formula; symmetry; system; functional; DOS within ~0.2 eV of EF [states/eV per atom]
VRuGa; I4mm; (110) surface, 10.6 Å film; DFT (PBEsol); 0.754